r²SCAN predicts that Ru-99 Moessbauer spectrometry of 12H-Ru2Cr2Ba6Na2O17 has a Ru isomer shift relative to Ru metal of 0.09 mm/s, an electric quadrupole interaction parameter eQV_zz for ruthenium of -0.12 mm/s, a principal EFG component V_zz at the Ru site of -1.55 ×10²¹ V/m² and an EFG asymmetry parameter η at the Ru site of 0.12.

r²SCAN predicts that Li2USe3 (lithium uranium selenide) (C2/m, No. 12) has a cell volume per atom of 23.0 Å^3/atom.

r²SCAN predicts that AuTi4GeC2 (P-6m2, No. 187) has a theoretical SOC-corrected band gap of 0.00 eV.

r²SCAN predicts that intermetallic Ag5ZnGa2 (Pbam, No. 55) has a resistivity–mean free path product along the worst axis of 10.1 ×10⁻¹⁶ Ω m².

r2SCAN+U predicts that MgNb4VO12 (magnesium niobium vanadium oxide) (P1, No. 1) has a principal EFG component V_zz at the Mg site of 0.64 ×10²¹ V/m², an EFG asymmetry parameter η at the Mg site of 0.29, a magnitude of the Mg quadrupole coupling constant of 3.06 MHz, a highest zero-field quadrupole resonance frequency of the Mg nuclei of 0.903 MHz, a principal EFG component V_zz at the V site of 1.04 ×10²¹ V/m² and an EFG asymmetry parameter η at the V site of 0.22.

r2SCAN+rVV10 gives YScSe3 (yttrium scandium selenide) (C2/m, No. 12) a shear modulus of 33.5 GPa, a modulus of elasticity of 82.4 GPa, a Poisson's ratio σ of 0.23, a mass density of 4.76 g/cc, an inverse volume compressibility of 50.7 GPa and an A_U of 0.13.

r²SCAN predicts that intermetallic YSc2Ru3 (P4/mmm, No. 123) has a shear modulus of 53.0 GPa, a modulus of elasticity of 141 GPa, a Poisson's ratio σ of 0.33, a mass density of 7.71 g/cc, an inverse volume compressibility of 139 GPa and an A_U of 0.62.

r2SCAN+rVV10 gives AgCu2PdCl8 (silver copper palladium chloride) (P2/m, No. 10) a nearest-neighbour Cu–Cl distance of 2.28 Å, a nearest-neighbour Pd–Cl distance of 2.31 Å and a nearest-neighbour Ag–Cl distance of 2.44 Å.

r²SCAN predicts that Na2SrPuF8 (sodium strontium plutonium fluoride) (I-4m2, No. 119) has a plutonium site moment of 3.59 μB.

r²SCAN predicts that intermetallic Y3Pd2In4 (P-6, No. 174) has a real part of the dielectric function at 633 nm of 3.0 and an imaginary part of the dielectric function at 633 nm of 20.

r²SCAN predicts that Rh3CuGa2 (P-3m1) has an average QTAIM atomic volume of Rh of 15.8 Å^3, an average QTAIM atomic volume of Cu of 10.4 Å^3 and an average QTAIM atomic volume of Ga of 10.7 Å^3.

r²SCAN gives Pt2NbGe (platinum niobium germanide) (Pmma, No. 51) a real part of the dielectric function at 633 nm of -2.1 and an imaginary part of the dielectric function at 633 nm of 27.

r²SCAN predicts that RaOHBr (Pnma, No. 62) has a number of electrons in occupied 2p states per O atom of 5.3, a barycentre of the filled part of the O 2p band referenced to the valence band edge E_v of -1.52 eV, a number of electrons in occupied 1s states per H atom of 0.3, a barycentre of the filled part of the H 1s band referenced to the valence band edge E_v of -4.23 eV, a number of electrons in occupied 4p states per Br atom of 5.8 and a barycentre of the filled part of the Br 4p band referenced to the valence band edge E_v of -1.02 eV.

r²SCAN predicts that ThSi2-type BaGe2 (I41/amd, No. 141) has a shear modulus of 22.2 GPa, a modulus of elasticity of 57.0 GPa, a Poisson's ratio σ of 0.28, a mass density of 5.55 g/cc, an inverse volume compressibility of 43.4 GPa and an A_U of 0.71. In the lab, it shows a density of 5.6 g/cm³ (alpha-ThSi2 type, high-pressure phase, measured density).

r²SCAN gives Rb2NpF6 (P-31m) a saturation magnetisation μ_0M_s of 0.18 T.

r2SCAN+rVV10 gives NaAuTe (P63/mmc) a B_0 of 39 GPa.